Computed values

ordered AlTa₀.₅Nb₀.₅O₄ in P2, monoclinic was studied in DFT (PBE), where its atomic volume equals 10.3 Å3/atom. Within SevenNet-0 (machine-learned potential), NaMnH₃ in Pm3̄m, cubic (under biaxial strain of +1.5% in the (111) plane, other dimensions fixed) (remark: not the ground state) is found to have a total energy per atom referenced to zero strain of 1.571 meV per atom and an avg. in-plane stress (+ = tension) of 1.770 GPa. ordered GaTe₀.₅Se₀.₂₅S₀.₂₅ in P3m1, trigonal was studied in PBE+D3(BJ), where its atomic volume equals 26.5 Å3/atom. Within SCAN, ScMoGa2 in Pmm2 (+1% biaxial strain in the (001) plane) is found to have a density of states within about 0.2 eV of the Fermi energy of 0.595 states/eV per atom, a Fermi-surface average of vF of 3.396 10⁵ m/s, a total energy per atom referenced to zero strain of 2.141 meV per atom and an avg. in-plane stress (+ = tension) of 2.030 GPa. tungsten disulfide in P6₃/mmc, hexagonal ((0001) in-plane biaxial strain of +1.5%) was studied in GFN1-xTB (tight binding), where its total energy per atom referenced to zero strain equals 5.540 meV per atom and its avg. in-plane stress (+ = tension) equals 3.381 GPa. MnFe₇ in Cmmm, orthorhombic was studied in SevenNet-l3i5 (machine-learned potential), where its lowest optical-branch frequency at the BZ center (negative for an imaginary mode) equals -27.38 1/cm. In3Al2P5 in R3m was studied in GFN1-xTB (tight binding), where its atomic volume equals 24.3 Å3/atom. AlB5N3P3 in Amm2 (at 3 GPa) was studied in GFN1-xTB (tight binding), where its density of states within about 0.4 eV of the Fermi energy equals 0.236 states/eV per atom. Within DFT-LDA, RuIrCuNi in P4mm, tetragonal is found to have a calculated electronic band gap of 0.00 eV. α-cristobalite silica in P4₁2₁2, tetragonal (under +1.5% shear between [110] and [001]) was studied in DFT (PBE), where its calculated electronic band gap equals 5.61 eV. Experiment gives unstrained SiO2 (amorphous) a band gap of 9.3 eV (photoconductivity). Within DFT (PBEsol), Al3GaO6 in R-3 (+2% biaxial strain in the (0001) plane, other dimensions held) is found to have an avg. NN distance rNN of 1.897 angstrom, a min. Al–1NN distance of 1.881 angstrom and a maximum first-shell bond length around aluminum of 2.016 angstrom. CdSn2GeO4 in Cm (at 1.5 GPa) was studied in rSCAN, where its calculated electronic band gap equals 0.73 eV. Within DFT (PBE), Cd3Se2Te in P3m1 (+2.4% shear strain between [1-100] and [11-20]) (remark: doubtful: the gap is so narrow that the bands may be crossed or inverted) is found to have a calculated Eg^dir of 0.034 eV. Within PBE+D3(BJ), 1T-hafnium diselenide in P3̄m1, trigonal ((0001) in-plane biaxial strain of +1.5%) is found to have a total energy per atom referenced to zero strain of 4.019 meV per atom and an avg. in-plane stress (+ = tension) of 2.001 GPa. Within r2SCAN meta-GGA, spinel cadmium indate in Fd3̄m, cubic is found to have a calculated electronic band gap of 1.38 eV. Within DFT (PBEsol), TaAg in P4/nmm is found to have a lowest optical-branch frequency at the BZ center (negative for an imaginary mode) of 114.8 1/cm.